Simulation summary

the aqueous cleavage of the Ti-O bond of Ti(OH)F2-OTi(OH)3 (a cluster model of TiO2) by H2O2 (keeping its O-O bond), 3 further explicit waters, etchant at 1 mol/L, a path on which the metal first binds the new group; r2SCAN-D4/SMD//B3LYP-D4 (remark: this method missed its lab check; the change with temperature is unreliable; the metal has fewer neighbors than in many solids, so may react far more easily than its film; the metal may hold too few waters; ωB97M-V's barriers on metals are below measured ones; forms with a further bridge, which can be much lower, were left out); lg(k/s⁻¹) per bond from Eyring theory at 80 °C and c(etchant) = 1 mol/L 6.7
m-HfO2, nearest-neighbor Ba_{Hf}–Nb_{Hf} pair, charge 0, spin 1/2, about C1 symmetry, nucleus: Hf with 7 O at 2.00 to 2.77 Å, 2.77 Å from the atom with the most spin; HSE (remark: this charge is never the stable one; the isotropic part lacks core polarization); ¹⁷⁷Hf isotropic hyperfine parameter a_iso -14.9 MHz; ¹⁷⁷Hf anisotropic hyperfine parameter b (A∥ = a + 2b) 0.33 MHz
freestanding (100)-oriented HfO2 thin film 6 cation layers thick, cut from the ferroelectric orthorhombic Pca2_1 phase, polar axis c, 1×2 cell, bare, doped with 1 Mg for Hf and 1 O vacancy per 51 Å² cell, dopants in the outermost cation layer; r2SCAN+rVV10 (remark: not checked against measurements; the doped film is only metastable; the k-mesh can miss a band edge); E_vac − E_VBM at the surface closest to the dopants 7.57 eV; ionisation energy of the far face 7.57 eV; electron affinity (E_vac − EC), near-dopant face 3.39 eV; electron affinity of the far surface 3.39 eV; theoretical band-gap energy (counting any surface states) 4.18 eV
bixbyite In2O3 (Ia-3), Mg on In's site next to Mg on In's site, charge 0, on the In site with 6 O at 2.13 to 2.23 Å, atom: O with 1 O at 1.52 Å, 1 Mg at 2.06 Å and 2 In at 2.38 to 2.39 Å, 2.1 Å from the defect; r2SCAN ΔSCF (remark: such values missed their lab check); ΔEB(O 1s) relative to the perfect crystal 2.08 eV; initial-state component of the oxygen 1s XPS chemical shift, referenced to the defect-free host 1.83 eV; screening contribution to the O 1s binding-energy shift with respect to the pristine crystal 0.25 eV
Ta-doped 2H-MoS2 (P63/mmc) with 3.12% of Mo sites substituted (5.8×10²⁰ cm⁻³), bulk layered crystal, periodic array of neutral dopants, at the undoped r2SCAN+rVV10 lattice, no spin-orbit coupling; TASK on r2SCAN+rVV10 geometries (remark: the same calculation in HSE06 missed its lab check); free-hole optical mass m_opt 0.826 m0; Drude plasma frequency 0.981 eV
MoPt2-type Pt2W, (011) top surface, current along [100], single crystal with fully diffuse surfaces; r2SCAN + a Boltzmann size-effect model (remark: not checked against measurements; its bulk resistivity comes from a calculation that missed its lab check); resistivity of a 5 nm wide square wire at 295 K 15.4 micro-ohm cm; resistivity of a 10 nm wide square wire at 295 K 12.1 micro-ohm cm; resistivity of a 20 nm wide square wire at 295 K 10.5 micro-ohm cm
ferroelectric Pca2_1 Hf0.5Zr0.5O2(111) film sandwiched between Ru(0001) electrodes under short-circuit conditions, 6 cation planes thick, ordered alloy, hcp Ru strained to fit the film, abrupt single-domain model, polarization counted from cubic fluorite, with W in place of the metal of the electrode's first plane at its top interface, polarized away from the top interface, at the interface that the polarization points away from; r2SCAN+rVV10 (remark: not checked against measurements); 2D density of O(film)···W(electrode) close contacts 15.5 per nm²; shortest contact distance between film O and electrode W atoms 2.02 angstrom; mean contact distance between the film's oxygen and the electrode's tungsten atoms 2.15 angstrom; 2D density of Zr(film)···W(electrode) close contacts 17.7 per nm²; shortest contact distance between film Zr and electrode W atoms 2.97 angstrom; mean contact distance between the film's zirconium and the electrode's tungsten atoms 3.44 angstrom
rutile-type GeO2(110) slab with 3.7 HBr per nm² adsorbed on its originally bare surface, removal of one surface atom as GeBr4(g), 1.07 nm² cell; rev-vdW-DF2//r2SCAN+rVV10 (remark: not checked against measurements; an upper bound; sensitive to the slab's thickness); minimum removal energy over the sites sampled, any ligands coming from the surface 3.88 eV
Ge, nearest-neighbor Ga_{Ge}–S_{Ge} pair, at the measured lattice, charge +1, atom: Ga with 3 Ge at 2.42 Å and 1 S at 2.60 Å, part of the defect; r2SCAN ΔSCF (remark: such values missed their lab check, which had only other elements; one k-point can split like atoms by about 0.3 eV); Ga 2p binding energy minus that of gallium substituting for germanium in charge state -1 1.03 eV; Ga 2p initial-state CLS vs. Ga_Ge (q = -1) 0.89 eV; final-state relaxation contribution to the Ga 2p BE shift (reference: Ga on the Ge sublattice at charge -1) 0.14 eV
reaction Pt(CH3)2(cod)(g) + CH3CH(CH3)OH(g) → Pt(s) + CH3C(CH3)O(g) + 5 C2H2(g) + 5 H2(g), cod: 1,5-cyclooctadiene; optB88-vdW//rev-vdW-DF2 (remark: this method missed its lab check, putting depositions too far uphill); electronic energy of reaction 12.97 eV; reaction free energy at 200 °C with each gas at 1 bar 5.01 eV; reaction free energy at 300 °C with each gas at 1 bar 3.66 eV; reaction free energy at 400 °C with each gas at 1 bar 2.30 eV
slab of Si0.5Ge0.5(100)-(2×1) with one Cl at each end of every surface dimer, one impact of a neutral 25 eV Ne atom, incident along the normal, aimed at a point 0.1 Å from the highest Si atom, on a line that passes 0.64 Å from Cl 1.9 Å above the top and 0.10 Å from Si at the top, slab at 0 K, at the moment of the greatest force on the projectile; r2SCAN+rVV10 on r2SCAN geometries (remark: not checked against measurements; one trajectory, not a mean); potential energy relative to the slab at rest and the projectile at infinity 13.27 eV
indium interstitial close to the amorphous Al2O3/amorphous InGa3Zn2O8 interface, 2.8 Å into the amorphous InGa3Zn2O8 from interface 1, bonded to 6 O at charge +3, bonded to 1 Ga + 3 O at charge +1, Fermi level at the VBM of amorphous InGa3Zn2O8, against tetragonal In; HSE (remark: one site in one model; a hybrid's energy for a metal is a doubtful reference; not checked against measurements); formation energy of the defect with charge q = +2 -3.97 eV; formation energy of the defect with charge q = +1 -1.44 eV
amorphous oxide with a metal composition of In:Ga:Zn = 1:4:1, In atom (with a share of the trapped electrons; neighbours O at 2.15, 2.16, 2.19, 2.39 and 2.43 Å; nearest metal In at 2.84 Å; 3.07 Å from the defect) at interstitial H (charge -1; as a hydroxyl; nearest metals Zn at 2.7 Å, In at 2.7 Å, In at 3.1 Å, Zn at 3.2 Å and Ga at 3.3 Å); LAK on r2SCAN geometries (remark: such values missed their lab check, which had only other elements; a learned potential made the glass; metals trap two of the electrons, and in HSE06 such forms are almost never as stable as charge +1); C_Q (e²qQ/h) of ¹¹⁵In 200 MHz; EFG asymmetry parameter η 0.72
A-La2O3, point defect Sn_{La}, net spin 0 μB at charge +1 and 1 μB at charge 0, in a metastable form at charge 0; HSE06 + one-dimensional multiphonon theory (remark: one charge is never the lowest (negative U); the carrier changes its orbital on the way; one vibration describes it poorly; from an extrapolated curve; other routes probably dominate; such values missed their lab check badly, and real capture can be far faster); electron capture cross section by direct multiphonon emission at 300 K for the defect in charge state +1 1.1e-15 cm²; electron capture cross section by direct multiphonon emission at 150 K for the defect in charge state +1 1.9e-15 cm²; electron capture cross section by direct multiphonon emission at 450 K for the defect in charge state +1 8e-16 cm²; electron capture coefficient Cn at 300 K by direct multiphonon capture, initial charge state +1 1.3e-08 cm³/s; thermal activation energy of σn near 300 K, electron capture at q = +1 -0.02 eV
amorphous In-Zn mixed oxide with a molar In-to-Zn ratio of 2:1, O atom (bonded to 3 In and 1 Zn at 2.00 to 2.55 Å), defect-free, quenched sample 7; HSE06 on r2SCAN geometries (remark: such values missed their lab check; a learned potential made the glass); ¹⁷O quadrupolar coupling constant C_Q 2.87 MHz
quartz (SiO2) (P3221), nearest-neighbor Zr_{Si}–F_{i} pair, charge 0, spin 1/2, about C1 symmetry, nucleus: Zr with 4 O at 1.91 to 2.16 Å and 1 F at 2.07 Å, part of the defect, 2.16 Å from the atom with the most spin; PBEsol on HSE06 geometries (remark: the sign means little, as η is near 1); ⁹¹Zr nuclear quadrupole coupling constant (NQCC) -30.2 MHz
atomic N adsorbed on Si-terminated NbSi2(10-12) precovered with 5.9 N per nm², 1.53 nm² cell; rev-vdW-DF2 (remark: the surface itself rearranges; the layer rearranges into a lower form than its reference); q_ads (Bader) -2.04 e; change in surface work function after adsorption 0.04 eV; highest harmonic vibrational frequency of the adsorbate 812 cm-1
a-GeS2, reaction Ge-S + NH3 → Ge-NH2 + H-S of one molecule with one Ge-S bond, at the bond with the lowest transition state found; r2SCAN on r2SCAN+rVV10 geometries (remark: barely checked against measurements; a learned potential made the glass; probably about 0.2 eV too low, to judge by coupled cluster on molecules; the attacked bond doesn't fully break); energy barrier relative to the most stable pre-reaction complex at the bond 1.67 eV
amorphous Ga-Zn oxide (Ga:Zn = 1:2), Zn atom (bonded to 4 O; 3.84 Å from the defect) at interstitial H (charge +1; as a hydroxyl; nearest metals Zn at 2.4 Å, Zn at 2.5 Å, Zn at 2.6 Å, Zn at 3.2 Å and Zn at 3.2 Å); r²SCAN (remark: not checked against measurements; a learned potential made the glass; without the cell's charged background, about 0.2 eV higher per unit of positive charge; with the core hole its sign may differ); Zn 1s binding energy shift in the initial-state approximation, relative to the Zn mean in the pristine film -0.41 eV; initial-state zinc 1s core-electron binding energy minus that of the same atom without the defect -0.01 eV
Gd-substituted polar orthorhombic HfO2 with Gd on 6.25% of cation sites and 1.56% of the O sites vacant to compensate it, (001) film at -1% biaxial strain, one quasi-random Hf30Gd2O63 cell, uniform polarization reversal through the tetragonal structure; HSE06 on r2SCAN+rVV10 geometries (remark: not checked against measurements; the tetragonal structure is distorted); switching barrier Eb 67.7 meV per formula unit
Al(CH3)* + H* → Al* + CH4* on Al/Ru-terminated RuAl(110); optB88-vdW//rev-vdW-DF2 (remark: this method puts whole depositions too far uphill); ΔEr (each adsorbed species calculated separately) 0.47 eV
fourth transition state (TS4) of water attack on the Si-O bond of the SiO2 model cluster Si(OH)F2-OSiH3 in aqueous solution, 4 further explicit waters, in pure water, associative path; at this point: Si-O breaks; B3LYP-D4/C-PCM; interatomic distance r(Si-O) for the bond to the departing group 2.174 angstrom; absolute value of the imaginary frequency 128 cm-1
polar orthorhombic (Pca21) Hf0.75Zr0.25O2 with Ge on 6.25% of the cation sites, stress-free, one quasi-random Hf23Zr7Ge2O64 cell, uniform polarization reversal with the polar and spacer layers swapping roles; HSE06 on r2SCAN+rVV10 geometries (remark: another path to the same state is lower); theoretical band-gap energy (at the transition state) 5.93 eV
gaseous MnI2, name: manganese diiodide; binary-encounter-Bethe (BEB) theory on G0W0 levels//ωB97X-D3(BJ) (remark: not checked against measurements); total EI cross section (10 eV) 0.0481 Å²; total EI cross section (12 eV) 1.74 Å²; total EI cross section (15 eV) 4.58 Å²; total EI cross section (20 eV) 8.14 Å²; total EI cross section (30 eV) 12.2 Å²; total EI cross section (50 eV) 14.4 Å²